First-principles data

According to rev-vdW-DF2 on r2SCAN+rVV10 geometries, one H2O molecule in Al₂O₃ glass (diffusion bottleneck in a single cell, its center 1.7 Å from the closest atom of the guest-free glass, closest contact d(H–O) = 1.87 Å) (remark: not checked against measurements; a learned potential made the glass; for the intact gas, which may also react with the glass; the gas reacts beyond the saddle; a lower path may be missing) has a percolation barrier for permeation through the glass, measured from the free gas of 2.27 eV and a diffusion barrier (highest point on the lowest-barrier path through the glass, relative to the lowest-energy site) of 3.23 eV.
At the r2SCAN+rVV10 level, C₂H₆ adsorbate on a dried a-SiO₂ slab with strained, exposed Si and 1.4 free OH groups/nm² (coverage 0.69 × 10¹⁴ cm⁻², molecular state) (remark: one small patch, and a learned potential made the glass; the surface is metastable, as it has a lower form) shows an adsorbate charge state from Bader charge analysis (net charge, electron gain negative) of 0.01 e and a shift in the local vacuum level above the surface upon adsorption of -0.06 eV.
At the PBE0-D3(BJ) level, the gas-phase reaction PMe2(NHtBu) → PMe2 + NHtBu shows a r(P-N), leaving ligand, reactant geometry of 1.703 Å, a total Wiberg-Mayer bond order to the leaving ligand of 0.95, a relaxed force constant of the bond that breaks of 350 N/m, a total Bader charge of the departing ligand in the reactant complex of -0.71 e and an electronic dissociation energy to frozen fragments of 328 kJ mol⁻¹.
At the r2SCAN molecular dynamics level, the recoil ejection of Cu from the surface of clean Cu(111) + 13.7 H/nm² (kick along the outward normal to the Cu atom, which has 9 Cu-Cu and 3 Cu-H bonds to the surface and lies 0.79 Å below the highest atom, 0.66 nm² cell at 0 K) (remark: this method missed its lab check on differences between elements' cohesive energies; it passes close to another atom) shows a threshold recoil energy of 5.50 eV and a recoil threshold in units of the frozen-atom removal energy of 1.05.
At the transition-state theory with Eckart tunneling on r2SCAN-D4//ωB97X-D3(BJ) level, the gas-phase reaction NH3 + cyclo[OSiH2OSiH2OSiH2] → NH2SiH2OSiH2OSiH2OH (second reactant: a molecular model of a siloxane ring of three Si; surface modeled: silica) (remark: not checked against measurements) shows a log10 of the bimolecular rate constant in cm³/(molecule·s) at 100 °C (high-pressure limit) of -28.2, a log10 of the bimolecular rate constant in cm³/(molecule·s) at 200 °C (high-pressure limit) of -24.9, a log10 of the bimolecular rate constant in cm³/(molecule·s) at 300 °C (high-pressure limit) of -22.8 and a log10 of the bimolecular rate constant in cm³/(molecule·s) at 400 °C (high-pressure limit) of -21.2.
According to scalar-relativistic CCSD(T), an isolated neutral Na–Mg atom pair (ΔE = E_pair − ΣE_atom, lowest electronic state identified) (remark: not checked against measurements) has a two-body interaction energy at 1.4 Å separation of 8.777 eV, a two-body interaction energy at 1.5 Å separation of 6.824 eV, a two-body interaction energy at 1.6 Å separation of 5.445 eV, a two-body interaction energy at 1.8 Å separation of 3.501 eV, a two-body interaction energy at 2 Å separation of 2.203 eV and a two-body interaction energy at 2.2 Å separation of 1.310 eV.
At the scalar-relativistic Hartree-Fock level, an isolated neutral In–Hg atom pair (lowest state found, head-on (180° c.m. scattering), c.m. energies) (remark: not checked against measurements) shows a closest-approach distance at 1 eV of 2.481 Å, a closest-approach distance at 3 eV of 2.178 Å, a closest-approach distance at 10 eV of 1.862 Å, a closest-approach distance at 30 eV of 1.583 Å, a closest-approach distance at 100 eV of 1.290 Å and a closest-approach distance at 300 eV of 1.026 Å.
According to HSE06, interstitial H in zinc-blende GaP [F-43m] (charge 0, spin 1/2, about C3v symmetry, nucleus: P with 4 Ga at 2.36 Å, 5.96 Å from the atom with the most spin, mean of 3 alike) (remark: this charge is never the stable one; the isotropic part lacks core polarization) has a weakest principal phosphorus-31 hyperfine coupling of 24.2 MHz, a ³¹P principal hyperfine coupling constant (intermediate in magnitude) of 24.7 MHz and a ³¹P principal hyperfine coupling constant (largest in magnitude) of 35.3 MHz.
At the PBEsol ΔSCF on r2SCAN+rVV10 geometries level, an N atom (in C2H6N; bonded to 2 C, and to 2 Ru of the surface) of the adsorbed product of the step Hf(NMe2)4 → Hf(NMe2)3* + NMe2* on adsorbate-free Ru(0001) (adsorption density 0.99 nm⁻²) (remark: its lab check passed, but had no case like this; the product may have lower forms) shows a N 1s core-electron binding energy (CEBE) from EF on a scale anchored to one measured line of 398.67 eV.
According to r2SCAN+rVV10, the anatase polymorph of TiO₂ with substitution of 1 Ti by Sc and 1 O by F in every 8 formula units (lowest arrangement found, stress-free, space group Cmm2) (remark: not checked against measurements) has an average Ti bond length of 1.936 Å, an effective coordination number (ECN) of titanium of 5.8, an average Sc bond length of 2.083 Å and an effective coordination number (ECN) of scandium of 5.8.
According to HSE06, P incorporated on the N sublattice (P_N) in wurtzite GaN (charge +1, spin 1/2, about C1 symmetry, nucleus: N with 4 Ga at 1.93 to 1.97 Å, 3.2 Å from the atom with the most spin) has a ¹⁴N Fermi contact hyperfine constant of 6.67 MHz, an axial part b of the ¹⁴N hyperfine interaction (A∥ = a_iso + 2b) of 4.88 MHz, an integrated spin magnetization in the atom's Voronoi volume of 0.092 electrons, a s-projected spin magnetization within the atom's PAW sphere of 0.004 electrons and a local p-channel spin population (PAW-sphere projection) of 0.067 electrons.
According to HSE06 (partly with r2SCAN force constants) + T-matrix and Boltzmann transport, La incorporated on the Si sublattice (La_Si) in 4H-SiC [P6₃mc, No. 186] (4H polytype, quasicubic silicon site, -1 charge state, defect density 1 × 10²⁰ cm⁻³, without phonon-electron scattering) (remark: the same calculation in r2SCAN missed its lab check on dopants that give free carriers; the defect's scattering is probably a little low; from a small supercell, whose images affect the defect strongly) has a mean defect scattering rate of 2 THz phonons of 9.0 ns⁻¹, a mean defect scattering rate of 3 THz phonons of 870 ns⁻¹, a mean defect scattering rate of 4 THz phonons of 100 ns⁻¹, a mean defect scattering rate of 6 THz phonons of 64 ns⁻¹, a mean defect scattering rate of 8 THz phonons of 110 ns⁻¹ and a mean defect scattering rate of 12 THz phonons of 100 ns⁻¹.
At the r2SCAN + transition-state theory with r2SCAN vibrations level, Al₃Ni [Pnma, No. 62] (stoichiometric compound) (remark: this method missed its lab check on diffusion in compounds; leaves out a mechanism that could be faster; a lower path may exist) shows a diffusion activation energy Q of Al in the c direction at 300 °C (net atomic transport, not tracer) of 1.98 eV, a base-10 logarithm of the net-transport diffusion coefficient of aluminum along [001], as distinct from its tracer value, in cm²/s at 100 °C of -27.9, a base-10 logarithm of the net-transport diffusion coefficient of aluminum along [001], as distinct from its tracer value, in cm²/s at 300 °C of -18.6, a base-10 logarithm of the net-transport diffusion coefficient of aluminum along [001], as distinct from its tracer value, in cm²/s at 400 °C of -16.0, a pre-exponential factor of the net-transport (non-tracer) diffusion coefficient of Al along the c axis of 0.06 cm²/s and an activation volume for net-transport (non-tracer) diffusion of Al along the c axis of 0.87 atomic volumes.
At the scalar-relativistic LDA level, an isolated neutral Cs–Tl atom pair (lowest-energy state found, classical scattering from the repulsive branch, as a function of c.m. collision energy) (remark: not checked against measurements) shows a momentum-transport cross section for collisions at 100 eV of 6.26 Å², a momentum-transport cross section for collisions at 300 eV of 4.04 Å², a momentum-transport cross section for collisions at 1000 eV of 2.35 Å² and a momentum-transport cross section for collisions at 3000 eV of 1.31 Å².
At the r2SCAN level, an O vacancy (charge +1; the missing O was bonded to 2 Ga and 1 Zn; nearest metals Ga at 1.6 Å, Zn at 1.7 Å, Ga at 2.1 Å, Zn at 3.6 Å and Zn at 3.6 Å) in a-InGaZnO₄ (cooling rate 3 K/ps) (remark: not checked against measurements; a learned potential made the glass; this form is never the stable one in HSE06) shows an rms EPR linewidth ΔB_rms (whole pattern, In, Ga and H hyperfine structure) of 57.2 mT, a second-moment width √M2 of the full In, Ga and H ESR hyperfine envelope omitting the nucleus with the largest share of M2 of 7.2 mT and a spin participation ratio (as a fraction of a cell of about 170 atoms) of 0.046.
According to RPBE on r2SCAN geometries, Ge substituting for Ti in amorphous Ti₄₂C₁₇N₄₁ (averaged over the different sites) (remark: not checked against measurements; a learned potential made the glass; some hops end in hardly any well; some hops differ from the host atom's; sites were chosen for an easy hop of the host's atom) has a vacancy-hop activation energy relative to Ti self-diffusion (migration barrier difference minus binding energy) of -1.02 eV.
At the PBEsol level, wurtzite GaN with Lu on 8.33% of the cation sites (stress-free, one quasi-random Ga44Lu4N48 cell) (remark: not checked against measurements) shows an electromechanical coupling factor kt² of 2.8 %.
According to r2SCAN+rVV10, MoF6 adsorbed on a full inhibitor layer of bis(dimethylamino)dimethylsilane (bound by SiMe2(NMe2)2 → SiC4H12N* + C2H6N*; 1.1 per nm²), less one molecule per cell, on bare TiN(100) (1.78 nm² cell) (remark: not checked against measurements) has an energy change on adsorption of the intact molecule (negative if bound) of -5.85 eV.
At the r2SCAN-D4//ωB97X-D3(BJ) level, the gas-phase dissociative ionization e⁻ + Mo(CO)4(SMe2) → Mo(CO)4 + Me2S⁺ + 2 e⁻ (remark: not checked against measurements) shows a 0 K thermochemical threshold energy of 9.83 eV.
At the transition-state theory on optB88-vdW//r2SCAN+rVV10 level, tetrakis(dimethylamido)hafnium adsorbed on a full inhibitor layer of acetic acid (bound by AcOH + NH2* → C2H3O2* + NH3; 4.3 per nm²), less one molecule per cell, on amorphous Si₃N₄ with 4.3 NH₂ and 4.3 NH per 100 Å² of surface (A = 1.16 nm² per cell) (remark: not checked against measurements; one patch of a glass that a learned potential made; the slab has a lower form; with estimated vibrations) shows an Arrhenius activation energy of molecular desorption at 250 °C of 1.25 eV, a log10 of the molecular desorption rate constant in s⁻¹ at 150 °C of 6.9, a log10 of the molecular desorption rate constant in s⁻¹ at 250 °C of 9.8 and a log10 of the molecular desorption rate constant in s⁻¹ at 350 °C of 11.7.
According to transition-state theory on r2SCAN+rVV10 (no better than guessing on published processes), the initial uptake of bis(ethylcyclopentadienyl)ruthenium after the inhibitor acetic acid (100 Pa; a full layer wherever it stays) on bare Ru(0001) against SiOCH (modelled by methylated amorphous SiO₂ with 2.8 Si-CH₃ and 1.4 OH per nm²) (at 10 Pa precursor) (remark: this method missed its lab check on sticking probabilities; first steps on ideal surfaces, not a film's selectivity; one patch of a glass that a learned potential made; the slab may have a lower form; this approach missed its lab check on selectivity; uptake on Ru(0001) is rough) has a log10 of the ratio of the uptake rate on Ru(0001) to that on SiOCH at 150 °C of -9.9, a log10 of the ratio of the uptake rate on Ru(0001) to that on SiOCH at 250 °C of -9.1 and a log10 of the ratio of the uptake rate on Ru(0001) to that on SiOCH at 350 °C of -8.5.
At the harmonic transition-state theory on r2SCAN+rVV10//rev-vdW-DF2 level, the reaction CH3CHOH* → CH3CHO* + H* on Co(0001) (remark: the same calculation in rev-vdW-DF2 missed its lab check on barriers) shows a log₁₀ of the forward rate constant kf (s⁻¹) at 200 °C of 8.0, a log₁₀ of the forward rate constant kf (s⁻¹) at 300 °C of 9.0, a log₁₀ of the forward rate constant kf (s⁻¹) at 400 °C of 9.7 and a log10(k_rev/s⁻¹) at 300 °C, per site at unit coverages of 1.2.
According to CCSD(T)//ωB97X-D3(BJ), the gas-phase dissociation SiH(vinyl) → SiH + C2H3 (remark: not checked against measurements) has a bond dissociation energy D_0 of 3.60 eV.
At the binary-encounter-Bethe (BEB) theory on Hartree-Fock orbitals with an ωB97M-V threshold level, gaseous HfCl(OH)2 (name: chlorodihydroxohafnium) (remark: not checked against measurements; Hartree-Fock's electronic state may differ from DFT's) shows a total ionization cross section at an incident electron energy of 8 eV of 0.160 Å², a total ionization cross section at an incident electron energy of 10 eV of 0.515 Å², a total ionization cross section at an incident electron energy of 12 eV of 0.810 Å², a total ionization cross section at an incident electron energy of 15 eV of 1.96 Å², a total ionization cross section at an incident electron energy of 20 eV of 4.36 Å² and a total ionization cross section at an incident electron energy of 30 eV of 7.57 Å².
According to ωB97X-D3(BJ), gaseous Rh(CO) (name: carbonylrhodium) has a harmonic normal-mode frequency no. 1 of 4 counted from the lowest of 313 cm⁻¹, a harmonic normal-mode frequency no. 2 of 4 counted from the lowest of 314 cm⁻¹, a harmonic normal-mode frequency no. 3 of 4 counted from the lowest of 505 cm⁻¹ and a harmonic normal-mode frequency no. 4 of 4 counted from the lowest of 2130 cm⁻¹.
According to ωB97M-V//ωB97X-D3(BJ), the gas-phase dissociation WO2H(OiPr)⁺ → WO2(OiPr) + H⁺ (remark: not checked against measurements) has a dissociation energy at 0 K of 6.43 eV.
According to ωB97X-D3(BJ), gaseous GeCl3(OSiMe3) (name: trichloro(trimethylsiloxy)germane) has a ∠(Cl–Ge–O)_max of 111 degrees.
At the rev-vdW-DF2 on r2SCAN+rVV10 geometries level, one Zr atom on free-standing graphene with a four-atom hole (one C and its three neighbours) (remark: the same calculation in r2SCAN+rVV10 missed its lab check) shows a −ΔE_ads at the most stable site, relative to the free atom of 6.78 eV, a saddle-point energy for passing through, measured from the free-atom limit of -6.52 eV, an energy relative to an adatom on the pristine sheet at its deepest site of -4.63 eV and an energy at the through-sheet saddle point with respect to an adatom on the defect-free sheet of -4.37 eV.
According to r2SCAN+rVV10, orthorhombic Pca2_1 HfO₂ with Y and Gd on 3.12% and 3.12% of the cation sites and compensating V_O on 1.56% of the O sites (zero stress, one Hf₃₀YGdO₆₃ special quasirandom structure (SQS)) (remark: not checked against measurements) has a lattice parameter a of 5.248 Å, a b of 5.034 Å and a cell length c of 5.073 Å.
According to PBEsol, polar orthorhombic (Pca21) HfO2 ((111) film at +3% biaxial strain, uniform polarization reversal with oxygen crossing the cation planes, through Pbcm) (remark: not checked against measurements) has a polarization reversal barrier of 194.0 meV per formula unit and a half the switched polarization along c of 74.2 μC/cm².
At the ωB97M-V without VV10//ωB97X-D3(BJ) level, gaseous RuCpH (name: (cyclopentadienyl)hydridoruthenium) (remark: not checked against measurements) shows an orientationally averaged static electronic polarizability of 12.9 Å^3.
At the CCSD(T)//ωB97X-D3(BJ) level, the gas-phase dissociative ionization e⁻ + CuCl(NH2) → Cu(NH2)⁺ + Cl + 2 e⁻ (remark: not checked against measurements) shows a 0 K thermochemical threshold energy of 11.34 eV.